Computed values

compound; space group; system; functional; remark; result; lab value
rhombohedral Al2 B2 P3 Sb1; No. 160; -; DFT (PBEsol); -; mean electron effective mass 0.36 m_e; -
orthorhombic Se1 Te2 Zn3; No. 25; -; PET-MAD-S 1.6 (machine-learned potential); -; formation energy -0.67 eV/atom; -
Cu3BiS4; I-42m; -; r2SCAN+SOC; -; formation energy -0.28 eV/atom; -
hexagonal C1 N5 Ta6; No. 187; -; optB88-vdW; -; density of states within about 0.4 eV of the Fermi level 0.284 states/eV per atom; -
Ba6In4AsP7; P1; -; HSE06 hybrid DFT; doubtful: it includes the strain energy of another functional's geometry; energy of mixing from Ba3In2P4 and Ba3In2As4 in the C2/c structure -3.062 meV/atom; -
Hf2NiAl; Pmm2; -; r2SCAN meta-GGA; -; volume 17.4 Å³/atom; -
PtN2O2; R-3m; -; DFT-LDA; doubtful: it relaxed to a cell whose proportions differ from the given one's by over 8%; "elastic constant C44 0.34 GPa; Poisson's ratio (Hill average) 0.340"; -
tetragonal In2 Sc1 Zn1; No. 123; -; PET-OMat-S (machine-learned potential); -; "elastic constant C44 31.29 GPa; Poisson's ratio (Hill average) 0.275; longitudinal speed of sound in a polycrystal 3.937 km/s; transverse speed of sound in a polycrystal 2.194 km/s; elastic Debye temperature 264.4 K"; -
cubic F6 Rb1 Ta1; No. 225; -; r2SCAN0; -; computed smallest direct gap 9.929 eV; -
tetragonal Mg1 Na2 Sn1 Te4; No. 82; -; v2-sregTM; -; computed smallest direct gap 1.715 eV; -
orthorhombic Br1 I1; No. 63; -; DSH; -; computed band gap 2.85 eV; -
zincblende BeSe; -; +1% biaxial strain in the (001) plane, other dimensions held; HSE06 hybrid DFT; -; computed band gap 3.48 eV; unstrained BeSe (adamantine, F-43m): band gap 4.3 eV (300 K)
monoclinic Al6 Nb1 Ti4 W1; No. 12; -; PET-OMat-S (machine-learned potential); -; "shear modulus (Hill average) 46.25 GPa; Young's modulus (Hill average) 123.7 GPa; Poisson's ratio (Hill average) 0.337; longitudinal speed of sound in a polycrystal 5.897 km/s; transverse speed of sound in a polycrystal 2.925 km/s; elastic Debye temperature 386.8 K"; -
tetragonal Al1 Ga1 Sb2; No. 122; -; mBEEF; -; computed band gap 1.12 eV; -
tetragonal Ba3 S6 Ti2; No. 139; -1% biaxial strain in the (001) plane; rev-vdW-DF2; -; net magnetic moment 0.03 μB/atom; -
hexagonal K1 S2 Tl1; No. 187; on the lattice of RbTlS2; HSE06 hybrid DFT; -; computed band gap 2.07 eV; -
tetragonal Ga2 In1 Na1 S4; No. 87; -; r2SCAN+rVV10; -; computed band gap 1.29 eV; -
monoclinic Cl5 Cs2 F1 K1 Pd1; No. 8; -; r2SCAN+SOC; -; volume 29.0 Å³/atom; -
tetragonal As1 Br1 O1; No. 129; -; r2SCAN+D3(BJ); -; hole mass (harmonic mean over directions) 0.664 m_e; -
rhombohedral BiAlO3; -; -; DFT (PBEsol); -; "elastic constant C33 232.8 GPa; elastic constant C44 71.80 GPa; Poisson's ratio (Hill average) 0.257; longitudinal speed of sound in a polycrystal 5.407 km/s; transverse speed of sound in a polycrystal 3.092 km/s; elastic Debye temperature 459.9 K"; -
tetragonal Cr3 Cu2; No. 139; at 4 GPa; r2SCAN+rVV10; doubtful; "density of states within about 0.2 eV of the Fermi level 0.416 states/eV per atom; spin polarisation near the Fermi level 26.98 %; largest spin moment on one atom 2.808 μB"; -
C15 NbCr2; No. 227; -1.6% uniaxial strain along [001]; MS-B86bl; -; computed band gap 0.00 eV; -
hexagonal As1 O4 Tl3; No. 173; -; MACE-MPA-0 (machine-learned potential); -; volume 24.5 Å³/atom; -
rhombohedral Cd5 S1 Se1 Te3; No. 160; +0.8% uniaxial strain along [0001]; Stillinger-Weber (force field); -; lowest optical phonon at the zone centre (negative if imaginary) 33.24 cm⁻¹; -